gas-phase dissociative ionization e⁻ + MoCl2(OEt) → MoCl(OEt)⁺ + Cl + 2 e⁻ by PBE0-D3(BJ)//ωB97X-D3(BJ) (remark: not checked against measurements) → thermochemical threshold energy at 0 K 11.51 eV
surface reaction SiFI₃* → SiFI₂* + I* on the Si-terminated MnP-type RhSi(011) surface (axes b < a < c) by optB88-vdW//rev-vdW-DF2 (remark: the same calculation in rev-vdW-DF2 missed its lab check; no saddle, as the path falls straight to the products; the top lies below the separated reactants or products) → energy of the proposed path's top above the adsorbed reactant -0.04 eV, energy of the proposed path's top relative to the gas-phase reactant -1.01 eV